[DFT (PBEsol)] ordered Sc0.4In0.4Al0.2N in R3m: lattice parameter a = 3.163 Å, length of lattice vector c = 38.67 Å
[SevenNet-0 (machine-learned potential)] Ge1 Si1 W1 in I4mm, Zn_{Ge} defect, 1 in 9: substitutional energy = 0.43 eV
[DFT (PBE)] W2MoSi6, (001) film, about 10 Å thick ({100} on the underlying tetragonal axes): density of states N(E) averaged over approximately EF ± 0.2 eV = 0.516 states/eV per atom
[DFT (PBEsol)] HfTa3C4 in Pm-3m, neutral Hf-on-Ta antisite, 32-atom cell, from the pure elements (remark: doubtful: it includes the strain energy of another functional's geometry): E_f = -0.91 eV
[DFT (PBEsol)] hafnium tungsten nitride HfWN2 in P-6m2, (11-20) slab, 8.8 Å film: specific surface energy = 2.64 J/m²
[DFT (PBEsol)] D019 WCo3, (0001) slab, 6.1 Å film: specific surface energy = 3.17 J/m²
[r2SCAN meta-GGA] body-centered cubic Mo: density of states N(E) averaged over approximately EF ± 0.2 eV = 0.570 states/eV per atom, average electron speed at the Fermi level = 8.379 10⁵ m/s
[DFT (PBE)] intermetallic W2Mo5 in C2/m: separation of the closest pair of atoms = 2.739 Å